[MACE-MPA-0 (machine-learned potential)] NbAg in P4/nmm: enthalpy of formation = 0.06 eV/atom